First-principles data

At the RPBE level, Y diffusion along the (10-12)[1-210] symmetric tilt grain boundary in hcp Ru (remark: the same calculation in r2SCAN missed its lab check) shows an E_seg relative to the most stable bulk Ru site (negative = bound) of -1.42 eV.